Calculated properties

WSnS3Se, atomically thin sheet by r2SCAN meta-GGA -> ⟨d_NN⟩ 2.464 Å, thickness between the outermost atoms 3.169 Å, lattice parameter a 3.411 Å, cell length b 6.398 Å, average of the 6 shortest interatomic distances from the Sn site 2.704 Å
NaAg2BiTe4 [I-42m], at the lattice parameters of NaAg2SbTe4 by GGA-PBEsol -> ⟨d_NN⟩ 2.769 Å, average of the 4 shortest interatomic distances from the Bi site 2.868 Å
Ti4W3IrSi8 [Pm], +3% uniaxial strain along [010], other dimensions held by GGA-PBEsol -> ⟨d_NN⟩ 2.492 Å, shortest Ir–neighbor distance in the first coordination shell 2.491 Å, distance from iridium to the furthest atom in its first coordination sphere 2.651 Å
ScB2N3 [Cm], +1.5% biaxial strain in the (001) plane, other dimensions held by GGA-PBE -> ⟨d_NN⟩ 1.595 Å, shortest Sc–neighbor distance in the first coordination shell 1.997 Å, distance from scandium to the furthest atom in its first coordination sphere 2.123 Å
ordered SiAs0.5P0.5, atomically thin sheet, strained -2% along both in-plane axes by GGA-PBE -> ⟨d_NN⟩ 2.297 Å, thickness between the outermost atoms 4.878 Å, shortest Si–neighbor distance in the first coordination shell 2.260 Å, distance from silicon to the furthest atom in its first coordination sphere 2.417 Å
ordered Mo0.5W0.5 [Cmmm], at the lattice parameters of TiW by GGA-PBE -> ⟨d_NN⟩ 2.747 Å, average of the 8 shortest interatomic distances from the Mo site 2.760 Å
La11Ni4In9 [Cmmm], under +2.25% shear between [001] and [010] by GGA-PBEsol -> ⟨d_NN⟩ 2.979 Å, shortest In–neighbor distance in the first coordination shell 2.938 Å, distance from indium to the furthest atom in its first coordination sphere 3.781 Å
zinc-blende GaN [F-43m], +1.5% uniaxial strain along [111], other dimensions held by GGA-PBEsol -> ⟨d_NN⟩ 1.954 Å, shortest Ga–neighbor distance in the first coordination shell 1.954 Å, distance from gallium to the furthest atom in its first coordination sphere 1.966 Å
Y2Al3B3N8 [Pm], at the lattice parameters of In2Al3B3N8 by r2SCAN meta-GGA -> ⟨d_NN⟩ 1.716 Å, average of the 4 shortest interatomic distances from the Y site 2.149 Å
FeB [Pnma], +2.4% uniaxial strain along [010], other dimensions held by GGA-PBEsol -> ⟨d_NN⟩ 1.967 Å, shortest B–neighbor distance in the first coordination shell 1.820 Å, distance from boron to the furthest atom in its first coordination sphere 1.820 Å
In2Sb2STe5, atomically thin sheet by GGA-PBE -> ⟨d_NN⟩ 2.839 Å, thickness between the outermost atoms 7.434 Å, lattice parameter a 4.231 Å, cell length b 7.395 Å, average of the 6 shortest interatomic distances from the In site 3.109 Å
RhNiAl2 [P4/mmm], uniaxial strain ∥ [001]: +2.4%, transverse dimensions constant by GGA-PBE -> ⟨d_NN⟩ 2.560 Å, shortest Rh–neighbor distance in the first coordination shell 2.610 Å, distance from rhodium to the furthest atom in its first coordination sphere 2.610 Å